{"formula": "interstitial H in amorphous In-Ga-Zn oxide (In:Ga:Zn = 3:1:1)", "case": "168-atom sample no. 7", "xc": "HSE06 + transition-state theory with r2SCAN prefactors", "remark": "a learned potential made the glass; the activation energy is too high, to judge by measurements", "E_a of defect diffusion in charge state +1, 100–400 °C [eV]": 1.22, "log10 of the frequency factor D_0 for diffusion in cm²/s, charge +1, 100–400 °C": -1.3}
{"formula": "H_i in amorphous InGaZnO4 generated with a cooling rate of 3 K/ps", "case": "realization no. 5 of the 168-atom cell", "xc": "HSE06 + transition-state theory with r2SCAN prefactors", "remark": "a learned potential made the glass; the activation energy is too high, to judge by measurements", "E_a of defect diffusion in charge state +1, 100–400 °C [eV]": 1.02, "log10 of the frequency factor D_0 for diffusion in cm²/s, charge +1, 100–400 °C": -1.7}
{"formula": "O-site vacancy in amorphous quaternary In–Ga–Zn–O, In:Ga:Zn = 2:1:2", "case": "realization no. 3 of the 161-atom cell", "xc": "r2SCAN + transition-state theory", "remark": "a learned potential made the glass; not checked against measurements", "E_a of defect diffusion in charge state +2, 100–400 °C [eV]": 1.31, "log10 of the frequency factor D_0 for diffusion in cm²/s, charge +2, 100–400 °C": -2.2}
{"formula": "interstitial H in amorphous In-Zn oxide (In:Zn = 1:3)", "case": "153-atom sample no. 6", "xc": "HSE06 + transition-state theory with r2SCAN prefactors", "remark": "a learned potential made the glass; the activation energy is too high, to judge by measurements", "E_a of defect diffusion in charge state +1, 100–400 °C [eV]": 1.53, "log10 of the frequency factor D_0 for diffusion in cm²/s, charge +1, 100–400 °C": -1.3}